Q: What does ωB97X-D3(BJ) give for gaseous ClNO⁻ (doublet, in loosely held pieces, anion of: nitrosyl chloride)?
A: The net atomic charge of nitrogen in the Hirshfeld scheme is -0.04 e, the net atomic charge of oxygen in the Hirshfeld scheme is -0.10 e, the net atomic charge of chlorine in the Hirshfeld scheme is -0.86 e, the unpaired spin population on nitrogen from Hirshfeld analysis is 0.65, the unpaired spin population on oxygen from Hirshfeld analysis is 0.35 and the unpaired spin population on chlorine from Hirshfeld analysis is 0.00.

Q: What does ωB97X-D3(BJ) give for gaseous acnac⁺ (singlet, rearranged, cation of: the neutral radical of the 4-methylamino-3-penten-2-onato ligand)?
A: The net atomic charge of nitrogen in the Hirshfeld scheme is 0.07 e and the net atomic charge of oxygen in the Hirshfeld scheme is 0.02 e.

Task: estimate the ωB97X-D3(BJ) result for gaseous NHBr2⁻ (doublet, in loosely held pieces, anion of: dibromoamine).
Answer: net atomic charge of nitrogen in the Hirshfeld scheme -0.23 e, net atomic charge of hydrogen in the Hirshfeld scheme 0.07 e, least positive bromine partial atomic charge (Hirshfeld) -0.81 e, maximum Hirshfeld partial charge among the Br atoms -0.04 e, unpaired spin population on nitrogen from Hirshfeld analysis 0.80 and unpaired spin population on hydrogen from Hirshfeld analysis 0.04

Task: estimate the ωB97X-D3(BJ) result for gaseous N(OH)⁺ (doublet, cation of: hydroxonitrogen).
Answer: net atomic charge of nitrogen in the Hirshfeld scheme 0.41 e, total Hirshfeld charge on the hydroxido ligand 0.59 e, unpaired spin population on nitrogen from Hirshfeld analysis 0.79 and Hirshfeld spin population on the hydroxo ligand 0.21

Q: What does ωB97X-D3(BJ) give for gaseous HNO3⁺ (doublet, in loosely held pieces, cation of: nitric acid)?
A: The net atomic charge of nitrogen in the Hirshfeld scheme is 0.51 e and the unpaired spin population on nitrogen from Hirshfeld analysis is 0.00.

Task: estimate the ωB97X-D3(BJ) result for gaseous NH (name: imidogen).
Answer: net atomic charge of nitrogen in the Hirshfeld scheme -0.11 e, net atomic charge of hydrogen in the Hirshfeld scheme 0.11 e, unpaired spin population on nitrogen from Hirshfeld analysis 1.91 and unpaired spin population on hydrogen from Hirshfeld analysis 0.09